{"formula": "cubic CuGaZr", "sg": "No. 216", "case": "Hf-for-Zr substitution, 1 in 8", "xc": "rev-vdW-DF2", "remark": "doubtful: it includes the strain energy of another functional's geometry", "substitution energy E_sub [eV]": 0.24}
{"formula": "cubic IrPt3", "sg": "No. 221", "case": "Ni-for-Ir substitution, 1 in 8", "xc": "SevenNet-l3i5 (machine-learned potential)", "substitution energy E_sub [eV]": -0.67}
{"formula": "trigonal GeInO3", "sg": "No. 162", "case": "Pb-for-Ge substitution, 1 in 6", "xc": "r2SCAN meta-GGA", "substitution energy E_sub [eV]": 2.23}
{"formula": "hexagonal Cu2GaZr", "sg": "No. 194", "case": "Hf-for-Zr substitution, 1 in 8", "xc": "DFT (PBEsol)", "substitution energy E_sub [eV]": 0.17}
{"formula": "orthorhombic ordered Sn0.125Ge0.125Si0.75", "sg": "No. 38", "case": "In-for-Ge substitution, 1 in 4", "xc": "HSE06 hybrid DFT", "remark": "doubtful", "substitution energy E_sub [eV]": 0.98}
{"formula": "Pd2Te2SeS", "case": "Cl substituting for Se in a sheet, 1 in 4", "xc": "optPBE-vdW", "remark": "doubtful: it includes the strain energy of another functional's geometry", "substitution energy E_sub [eV]": -0.46}
{"formula": "tetragonal O4SnSr2", "sg": "No. 138", "case": "Pb-for-Sr substitution, 1 in 8", "xc": "LAK", "remark": "doubtful: it includes the strain energy of another functional's geometry", "substitution energy E_sub [eV]": 3.94}
{"formula": "monoclinic Ge11Si", "sg": "No. 5", "case": "In-for-Si substitution, 1 in 4", "xc": "r2SCAN+rVV10", "remark": "doubtful", "substitution energy E_sub [eV]": 0.53}